Calculated properties

r2SCAN+rVV10 predicts that the (213) facet of Gd<sub>4</sub>PbSb<sub>2</sub> (space group #122) has a surface energy γ of 1.18 J/m^2.

r2SCAN predicts that K<sub>2</sub>HfO<sub>3</sub> (space group #193) has an E<sub>f</sub> of -2.72 eV atom⁻¹.